Calculated properties

crystal; space group; system; functional; result
HfSnS2Se2; No. 156; -; r2SCAN+D3(BJ); "lattice constant a 3.724 Å; lattice constant c 24.30 Å"
YNi3Si3; I4/mmm; Cu substituting for Ni (5-fold site), 1 in 12; DFT-r2SCAN; "lattice constant a 3.938 Å; lattice constant c 24.65 Å; mean distance from the doped site to its 5 nearest neighbours 2.371 Å; change in volume per atom 0.616 %"
Ti5Co4Pd; P4/mmm; Ru substituting for Co (13-fold site), 1 in 16; DFT-PBEsol; "lattice constant a 2.922 Å; lattice constant c 15.55 Å; mean distance from the doped site to its 13 nearest neighbours 2.730 Å; change in volume per atom 0.538 %"
Fe6AlGe; No. 187; substitutional Co impurity at the Fe site (site 1 of 2), substitution level 1/18; DFT-r2SCAN; "lattice constant a 5.172 Å; lattice constant c 4.221 Å; mean distance from the doped site to its 12 nearest neighbours 2.569 Å; change in volume per atom -0.352 %"
NaAuI4O12; No. 1; substitutional Si impurity at the I site (site 2 of 4), substitution level 1/8; DFT-HSE06; "lattice constant a 5.570 Å; lattice constant b 6.880 Å; lattice constant c 8.188 Å; mean distance from the doped site to its 3 nearest neighbours 1.621 Å; change in volume per atom -3.126 %"
YRuCo2Ga4; No. 166; -; DFT-PBEsol; "lattice constant a 4.041 Å; lattice constant c 25.54 Å; density 8.092 g/cm³; mean distance to the nearest neighbour 2.518 Å; shortest distance between two atoms 2.442 Å"
ZnGa2Po4; No. 121; -; DFT-PBEsol; "lattice constant a 6.079 Å; lattice constant c 12.21 Å; density 7.662 g/cm³; mean distance to the nearest neighbour 2.734 Å; mean distance from Po to its 3 nearest neighbours 2.739 Å"
NbIr2Cu; No. 139; -; DFT-PBEsol; "lattice constant a 3.939 Å; lattice constant c 7.338 Å"